barium zinc oxysulfide in Cmcm, (100) face, 5.9 Å thick film; revTPSS (remark: doubtful: it includes the strain energy of another functional's geometry); γ_surf 0.74 J m⁻²
rammelsbergite (NiAs2) in Pnnm, (100) surface, 4.7 Å film; GGA-PBE; γ_surf 1.28 J m⁻²
AlVO4 in I-4m2, (100) surface, 5.5 Å film; PET-OMat-S (machine-learned potential); γ_surf 0.70 J m⁻²
CuAuInSb in P3m1, (11-20) face, 8.6 Å thick film; LDA (remark: doubtful: it includes the strain energy of another functional's geometry); γ_surf 0.96 J m⁻²
ordered InP₀.₅As₀.₅ in R3m, (11-20) face, 6.3 Å thick film; GGA-PBEsol; γ_surf 0.64 J m⁻²
ScNaCs₂F₆ in Fm-3m, (110) face, 9.1 Å thick film; GGA-PBE (remark: doubtful: it includes the strain energy of another functional's geometry); γ_surf 0.40 J m⁻²
lithium iron arsenide in P4/nmm, (100) face, 7.5 Å thick film; GGA-PBEsol (remark: doubtful); γ_surf 1.61 J m⁻²
disilver selenide in Cmcm, (100) face, 4.5 Å thick film; LDA; γ_surf 0.50 J m⁻²
Al₅PAs₃Sb in R3m, (11-20) face, 6.1 Å thick film; GGA-PBE; γ_surf 0.68 J m⁻²
Sn₈AuPd in C222, (010) face, 17.3 Å thick film; r²SCAN; γ_surf 0.42 J m⁻²
zinc telluride, (110) face, 4.2 Å thick film; PET-OMat-S (machine-learned potential); γ_surf 0.18 J m⁻²; vs lab value: surface energy = 0.56 J/m² ((110) face, fracture energy, fracture experiments)
RuMnP₂ in P2₁/m, (001) face, 12.0 Å thick film; GGA-PBE (remark: doubtful: it includes the strain energy of another functional's geometry); γ_surf 2.07 J m⁻²
TaWMo in Fmm2, (010) surface, 4.6 Å film; PET-OMAD-S (machine-learned potential); γ_surf 2.89 J m⁻²
LiAgS in Cmcm, (100) face, 4.5 Å thick film; PET-MAD-S 1.6 (machine-learned potential); γ_surf 0.39 J m⁻²
Ga₂NP in P3m1, (11-20) face, 7.0 Å thick film; GGA-PBEsol; γ_surf 0.42 J m⁻²
AgAuSn in I4mm, (100) surface, 7.3 Å film; revPBE (remark: doubtful: it includes the strain energy of another functional's geometry); γ_surf 0.67 J m⁻²
GaAlNAs in P3m1, (11-20) surface, 7.0 Å film; r²SCAN (remark: doubtful: it includes the strain energy of another functional's geometry); γ_surf 0.05 J m⁻²
cubic strontium difluoride, (110) face, 12.2 Å thick film; GGA-PBEsol; γ_surf 0.58 J m⁻²; vs lab value: SrF2 (fluorite, Fm-3m): surface energy = 0.42 J/m² (controlled cleavage)
NiCuZn2 in Pmmm, (110) surface, 8.4 Å film; GGA-PBEsol; γ_surf 1.46 J m⁻²
PtRuMn₂P₂ in Pmn2₁, (100) face, 5.4 Å thick film; GGA-PBEsol; γ_surf 1.91 J m⁻²
ordered PtGe₀.₅Si₀.₅ in Pmn2₁, (100) face, 5.5 Å thick film; GGA-PBE (remark: doubtful: it includes the strain energy of another functional's geometry); γ_surf 1.34 J m⁻²
fcc indium metal, (311) face, 9.7 Å thick film; PET-OMAD-S (machine-learned potential); γ_surf 0.45 J m⁻²; vs lab value: In (I4/mmm): mean surface energy = 0.674 J/m² (high temperature, near melting point)
CuCoTe₄ in P2₁/c, (001) face, 9.5 Å thick film; vdW-DF (remark: doubtful: it includes the strain energy of another functional's geometry); γ_surf 0.24 J m⁻²
rock-salt lead monotelluride, (001) face, 16.1 Å thick film; PET-OMAD-S (machine-learned potential); γ_surf 0.22 J m⁻²